DFT results

gas-phase reaction Mo(cyclo[CH2CHCHCHCHCHCH])(CO)2 + HOSiH2OSiH2OH → MoH(cyclo[CH2CHCHCHCHCHCH])(OSiH2OSiH2OH)(CO)2, second reactant: a molecular model of a pair of neighbouring silanols; surface modeled: silica; transition-state theory with Eckart tunneling on ωB97M-V//ωB97X-D3(BJ) (remark: not checked against measurements; a proton relay through the neighboring OH wasn't searched, and can be far lower; overstated, as the saddle lies below the reactants); log10 of the rate constant in cm³ molecule⁻¹ s⁻¹ (100 °C, high-pressure limit) -15.9; log10 of the rate constant in cm³ molecule⁻¹ s⁻¹ (200 °C, high-pressure limit) -16.1; log10 of the rate constant in cm³ molecule⁻¹ s⁻¹ (300 °C, high-pressure limit) -16.2; log10 of the rate constant in cm³ molecule⁻¹ s⁻¹ (400 °C, high-pressure limit) -16.2